Computed values

With PBEsol ΔSCF on r2SCAN+rVV10 geometries, we obtain for an Al atom (in C4H10Al; bonded to 2 C, and to O of the surface) of reacted AlEt3 (split into C4H10Al (on O) and C2H5 (on Si)) on amorphous SiO2 with 4.1 Si-CH3 per nm² (coverage 0.69 per nm²) (remark: not checked against measurements; one small patch, and a learned potential made the glass; other products may be lower) a ΔEB(Al 2p3/2) vs. gas-phase Al(C2H5)3 (Al bonded to 3 C) of 0.15 eV.
Calculations on the band of the Si-H stretch of SiH bonded to three Si (one mode per cell) at the reacting site before the step O-H* + HfCl4 → O-HfCl3* + HCl on fully passivated Si(100)-2×1 with one OH on each dimer atom along one side of the row and one H on each along the other (1.2 nm² cell) with r2SCAN+rVV10 yield an average length of the bonds undergoing the stretching vibration of 1.494 angstrom and a Cartesian spring constant between the bonded atoms along the internuclear axis of 15.9 eV/Å².
Calculations on 4L-WSe2 in the AbA-BcB-AbA-BcB configuration (sites lettered from the bottom, anions in capitals) with r2SCAN+rVV10 (remark: not checked against measurements) yield a difference in mean electrostatic potential at the atomic sites (layer 2 minus layer 1, counted from the bottom) of -38.4 mV, a 2D electron density gained by layer 2 from layer 1 beneath it of 1.35 ×10¹² cm⁻², a difference in mean electrostatic potential at the atomic sites (layer 3 minus layer 2, counted from the bottom) of 45.9 mV, a 2D electron density gained by layer 3 from layer 2 beneath it of -1.46 ×10¹² cm⁻², a difference in mean electrostatic potential at the atomic sites (layer 4 minus layer 3, counted from the bottom) of -53.2 mV and a 2D electron density gained by layer 4 from layer 3 beneath it of 1.49 ×10¹² cm⁻².
With transition-state theory on r2SCAN+rVV10, we obtain for the reaction N-AlMe2* + H → N-AlMe* + CH4 (ligand's removal by a hydrogen atom; following N-H* + AlMe3 → N-AlMe2* + CH4; the grafted Al is bonded to one N and one NH2 of the surface) on AlN(10-10), with one NH2 on each top Al and one H on each top N (0.93 nm² cell) (remark: not checked against measurements) a base-10 logarithm of the per-site rate (s⁻¹, per free site) of barrier crossing from the gas at 1 Torr and 100 °C of -3.9, a base-10 logarithm of the per-site rate (s⁻¹, per free site) of barrier crossing from the gas at 1 Torr and 200 °C of -1.9, a base-10 logarithm of the per-site rate (s⁻¹, per free site) of barrier crossing from the gas at 1 Torr and 300 °C of -0.6, a base-10 logarithm of the per-site rate (s⁻¹, per free site) of barrier crossing from the gas at 1 Torr and 400 °C of 0.3, a log10 of the surface reaction rate constant in s⁻¹, starting from the adsorbed state, at 100 °C of 1.0 and a log10 of the surface reaction rate constant in s⁻¹, starting from the adsorbed state, at 200 °C of 3.7.
Calculations on the Mo_Co defect 3.0 Å beneath the Co/Si-terminated (100) surface of CoSi with rev-vdW-DF2 (remark: this method missed its lab check on pure metals) yield an energy of the impurity at this site relative to the same kind of site 4.3 Å deep (negative means more stable here) of -0.22 eV.
With r2SCAN+rVV10, we obtain for a surface O atom (bonded to 2 Ru, and to Si of the adsorbate; 0.6 Å above the adsorbate-free surface's top heavy atom) beside reacted SiCl4 (split into Cl2Si (on O and Ru) and 2 × Cl (on Ru)) on (2×2)-O/Ru(0001) (0.25 ML, hcp hollow) (coverage 0.99 per nm²) (remark: other products may be lower) a minimum O–Ru bond length of 2.14 angstrom, a distance from O to its farthest bonded Ru neighbor of 2.34 angstrom and a d(O–Si_ads) of 1.65 angstrom.
Calculations on a C atom (in CO; bonded to O, and to O and Ir of the surface) of reacted dicobalt hexacarbonyl tert-butylacetylene (split into C10H10Co2O4 (on Ir), CO (on Ir and O) and CO2 (with O from the slab, with no bond to the surface)) on Ir(111)-(2×2) with 0.25 ML of O in fcc sites (coverage 0.98 per nm²) with r2SCAN on r2SCAN+rVV10 geometries (remark: other products may be lower) yield an atoms-in-molecules (AIM) charge on C in the ground state of 1.58 e, a QTAIM charge of C in the presence of the core hole, including the hole's charge of 0.57 e and a Bader electrons gained by the adsorbate upon core-hole creation (overestimates the charge transfer) of 1.51.
With LAK on r2SCAN geometries, we obtain for an O atom (bonded to 2 In and 2 Zn; 3.45 Å from the defect) at interstitial H (charge +1; as a hydroxyl; nearest metals Zn at 2.7 Å, In at 2.7 Å, In at 2.9 Å, Zn at 3.0 Å and In at 3.2 Å) in amorphous In-Zn oxide (In:Zn = 2:1) (remark: such values missed their lab check; a learned potential made the glass) a ¹⁷O quadrupole coupling constant (C_Q) of 3.20 MHz.
With RPBE//rev-vdW-DF2, we obtain for the reaction Hf(N(CH3)2)(NH)* + H* → Hf(NH)* + HN(CH3)2* on Hf/N-terminated HfN(100) (remark: the program warned about an electronic state; the saddle is only one stage's, and another may be higher; DFT didn't follow the whole path) an E_act vs. separately adsorbed reactants of 1.96 eV.
With PBE0-D3(BJ)//ωB97X-D3(BJ), we obtain for gaseous PbH4 (name: lead tetrahydride) (remark: not checked against measurements; the ion is at best metastable) an EA (adiabatic) of 0.00 eV and a vertical photodetachment energy of the anion of 1.37 eV.
Calculations on the MoClF4···Al(CH3)2F product complex formed by gas-phase ligand exchange between MoF5 and Al(CH3)2Cl (doublet) with ωB97X-V yield a Mo-F bond length (bond that breaks during the reaction) of 2.06 angstrom, a Mayer bond order (MBO) of the Mo–F bond cleaved during the reaction of 0.43, an Al-Cl bond length (bond that breaks during the reaction) of 4.86 angstrom, a Mayer bond order (MBO) of the Al–Cl bond cleaved during the reaction of 0.00, a Mo-Cl internuclear distance for the bond formed in going from reactants to products of 2.22 angstrom and a Mo–Cl Mayer BO (bond made in the reaction) of 1.20.
Calculations on the gas-phase transition state leading from WF6 + C6H5OH to W(OC6H5)F5 + HF (singlet path; second reactant: a molecular model of a phenolic hydroxyl; surface modeled: an oxidised carbon mask, or a resist) with ωB97X-D3(BJ) yield a magnitude of ν_imag of 331 cm^-1 and a sum of Hirshfeld atomic charges Σq over the fragment from reactant 1 of -0.09 e.
With rev-vdW-DF2//r2SCAN+rVV10, we obtain for the reaction Ge2H6 → GeH3* + GeH3* on bare Ge(100), with buckled dimers (p(2×2)) (1.28 nm² cell) (remark: r2SCAN+rVV10 missed its lab check on barriers; a lower path may exist) an ETS − EIS, with the adsorbed state as initial state (IS) of 0.87 eV and an ETS relative to the separated reactants of 0.38 eV.
With ωB97M-V/C-PCM//B3LYP-D4, we obtain for the aqueous-phase hydrolysis of the Ge-O linkage by H3O⁺ in the GeCl3-OGeH3 cluster representing GeO2 (3 further explicit waters, etchant at 1 mol/L, associative path) (remark: this method missed its lab check; in ωB97M-V/SMD it lies below a neighboring minimum, so is no barrier from that side) a G_rel of the 2nd TS (H transfer, 25 °C, reference: reactants at infinite separation) of 72.5 kJ/mol and a Gibbs free energy of TS3 (H transfer) relative to the separated reactants at 25 °C of 72.8 kJ/mol.
Calculations on the reaction C6H5S* + H2O → PhSH + OH* at a full inhibitor layer of benzenethiol (bound by PhSH + OH* → C6H5S* + H2O; 4.2 per nm²) on a-HfO2 with an OH site density of 6.7 sites/nm² (1.19 nm² cell, gas at 10 Pa) with transition-state theory on HSE06-D3(BJ)//r2SCAN+rVV10 (remark: r2SCAN+rVV10 missed its lab check on layers' densities and losses; a higher saddle may lie on the way; an unconfirmed saddle; one patch of a glass that a learned potential made; the top comes before the co-reactant splits; with estimated vibrations) yield an Arrhenius activation energy for reaction from the adsorbed state (250 °C) of 1.35 eV, a log10 of the first-order rate constant for reaction of the adsorbed species, in s⁻¹, at 250 °C of 2.3, a log10 of the backward rate constant (s⁻¹) at 250 °C of 5.2 and a log10 of the reaction probability at 250 °C of -5.7.
Calculations on amorphous Ir65Al35 (melt-quenched) with r2SCAN on PBEsol geometries (remark: a learned potential made the glass) yield an estimated proportion of the projected density of states (PDOS) at EF due to Ir of 98 % and an estimated proportion of the projected density of states (PDOS) at EF due to Al of 2 %.
With rev-vdW-DF2, we obtain for pseudomorphic Ru on Mo(110) (remark: the same calculation in r2SCAN+rVV10 missed its lab check on wetting) a layer 1 addition energy per atom, relative to the equilibrium bulk metal (negative: wets) of -0.01 eV, a ΔEf (ML 2) per atom vs. unstrained bulk metal of 0.52 eV, a ΔEf (ML 3) per atom vs. unstrained bulk metal of 0.31 eV, a formation energy of the first monolayer per unit area, from the bulk metal and the bare substrate of -0.03 J m-2, an Eb(1 ML) = (E_slab + N E_atom − EML/slab)/N of 7.17 eV and an E_buried − E_overlayer per film atom, for the first monolayer under the top substrate layer of 0.44 eV.
With rev-vdW-DF2//r2SCAN+rVV10, we obtain for the ligand transfer O* + Hacac → O-H* + acac*, which hands acac to a top Ti atom (originally bonded to 5 O) on pristine anatase TiO2(101) (1.55 nm² cell) (remark: not checked against measurements; a lower path may exist) a forward activation barrier starting from the adsorbed reactant of 0.36 eV, a transition state energy with respect to the separated reactants of -0.72 eV, a reverse barrier of 0.47 eV and an overall energy barrier (largest energy rise from any state to any later state) of 0.36 eV.
With ωB97M-V//ωB97X-D3(BJ), we obtain for the gas-phase electron-impact dissociative ionization e + CH2FCH2F → CH2F⁺ + CH2F + 2e (parent molecule: 1,2-difluoroethane) a thermochemical threshold at 0 K of 12.88 eV.
Calculations on the reaction [C4H9O3P]H* + Ru(EtCp)2 → [C4H9O3P]Ru(EtCp)* + EtCpH (Ru(EtCp)2 = bis(ethylcyclopentadienyl)ruthenium) at a full inhibitor layer of butylphosphonic acid (bound by BuPO3H2 + OH* → PC4H10O3* + H2O; 5.4 per nm²) on amorphous Al2O3 with 7.2 OH per nm² (1.11 nm² cell) with HSE06-D3(BJ)//r2SCAN+rVV10 (remark: not checked against measurements; one patch of a glass that a learned potential made; the reference layer relaxed to a lower form; the slab has a lower form) yield an energy of the adsorbed products relative to the separated reactants of 2.78 eV.
Calculations on an H atom (neighbours Ga at 1.79 Å (which has 4 O), Zn at 1.88 Å (3 O); nearest O at 2.63 and 2.64 Å) at an O vacancy holding one H (charge +1; as H on metal; the missing O was bonded to 1 In, 2 Ga and 1 Zn; nearest metals Ga at 1.9 Å, Zn at 2.1 Å, In at 2.3 Å, Ga at 2.5 Å and Ga at 2.9 Å) in glassy InGaZnO4 with r2SCAN (remark: such values missed their lab check, which had only other elements; a learned potential made the glass) yield a NQCC C_Q for ²H of 0.038 MHz and a ηQ of 0.42.
Calculations on gaseous SiH(SiH3)2 (name: hydridobis(silyl)silicon) with PBE0-D3(BJ)//ωB97X-D3(BJ) (remark: not checked against measurements) yield an IE_v of 8.05 eV, an EA (vertical) of 1.36 eV, an EA (adiabatic) of 2.09 eV and a vertical photodetachment energy of the anion of 2.81 eV.
With PBE0-D3(BJ)/SMD//B3LYP-D4, we obtain for Si–O bond cleavage in SiH2(OH)–OSiH3 (hydrogen silsesquioxane cluster model) by HF with H3O⁺ in aqueous solution (3 further explicit waters, etchant at 1 mol/L, its parts already together, associative path) (remark: this method missed its lab check) a Gibbs free energy of activation ΔG‡ at 25 °C for the greatest climb from the reactants or any previously reached minimum of 60.2 kJ/mol and a log10(k_Eyring/s⁻¹) per bond at 25 °C with 1 mol/L pre-associated etchant of 2.2.
With r2SCAN+rVV10, we obtain for Br-covered Mo(110) at a coverage of 10.7 Br atoms/nm², starting from the clean surface (0.84 nm² cell) (remark: from a provisional projection) an ICOHP_avg,before of retained Mo–Mo back bonds for surface Mo that ends up bonded to 2 added Br of -2.27 eV and a mean ICOHP of remaining molybdenum–molybdenum back bonds after the modification at surface Mo attached to 2 added Br of -2.07 eV.
Calculations on the removal of one surface atom as GaCl3(g) on OH-terminated β-Ga2O3(010) (5.8 terminal and 5.8 bridging groups per nm²) with 2.9 HCl adsorbed per nm² (1.37 nm² cell) with RPBE//r2SCAN+rVV10 (remark: not checked against measurements; an upper bound) yield a minimum removal energy over the sites sampled, any ligands coming from the surface of 1.04 eV.
With r2SCAN+rVV10, we obtain for the reaction Si-O + H2S → Si-SH + H-O of one molecule with one Si-O bond in Si27C18O45H54 model of organosilicate glass (SiCOH) with a methyl-to-silicon ratio of 2:3 (at one 1.63 Å bond picked for a low transition state, with the attacked Si bonded to 4 O, and the leaving O to 2 Si at an angle of 126° to the bond, at the transition state) (remark: the glass is a bond-switching model) a Bader charge on the attacked Si atom of 3.14 e, a partial charge (Bader) on the leaving O of -1.54 e, a q_Bader(S of the molecule) of -0.49 e and a Bader charge on the transferred H atom of 0.53 e.
Calculations on N_Ti in TiSi2(111) (C54 phase, Si-terminated, site depth 1.0 Å) (axes a < b < c, N relaxes off the site) with rev-vdW-DF2 (remark: the clean surface is partly reconstructed) yield a h_N above the clean-surface top atomic plane of -0.04 angstrom, a deviation of the nitrogen atom from the regular lattice position of 2.16 angstrom, a minimum N–Si interatomic distance of 1.72 angstrom, a minimum N–Ti interatomic distance of 2.05 angstrom, a Bader charge on N of -1.97 e and a largest host-lattice atomic displacement u_max of 0.44 angstrom.
With HSE06 on r2SCAN geometries, we obtain for Pb-doped SiGe (F-43m, 6.25% of Ge sites substituted, 1.5×10²¹ cm⁻³) (ordered alloy, periodic array of neutral dopants, at the undoped r2SCAN lattice, no spin-orbit coupling) (remark: not checked against measurements) a conduction band energy at the L point with respect to the CBM in the pristine host of 0.426 eV and a doping-induced shift of the L valley relative to the conduction band edge of 0.029 eV.
With r2SCAN+rVV10 with HSE06 band edges, we obtain for the point defect B(i) in 2H-MoTe2 (remark: a lower state may be missing; a charge may not be stable) a charge-state transition level (+/0) referenced to the VBM of 0.71 eV, a charge-state transition level (+/0) under the CBM of 0.48 eV, a charge-state transition level (0/-) referenced to the VBM of 0.84 eV and a charge-state transition level (0/-) under the CBM of 0.35 eV.
Calculations on cubic KTaO3 with G0W0@PBEsol on r2SCAN+rVV10 geometries (remark: not checked against measurements) yield a calculated E_gap of 3.80 eV. Experiment gives KTaO3 (Pm-3m) a band gap of 3.5 eV (n-type).
Calculations on oxygen-vacancy–hydrogen complex near the interface of an amorphous Al2O3 film on amorphous In3GaZn2O8 (2.6 Å into the amorphous In3GaZn2O8 from interface 1) with HISS (remark: one site in one model; the glass itself may hold the carrier; the passivant doesn't stay bonded at the defect; includes a wider rearrangement of the stack; its depth differs with its charge; the same calculation in HSE06 missed its lab check) yield a +3/+1 trap level above the valence band edge of amorphous In3GaZn2O8 of 2.97 eV.
With ωB97X-D3(BJ), we obtain for gaseous MnOF (name: fluorooxomanganese) a Hirshfeld charge on Mn of 0.66 e, a Hirshfeld charge on O of -0.32 e, a Hirshfeld charge on F of -0.34 e, a Hirshfeld Nα − Nβ for the Mn atom of 4.59, a Hirshfeld Nα − Nβ for the O atom of -0.70 and a Hirshfeld Nα − Nβ for the F atom of 0.10.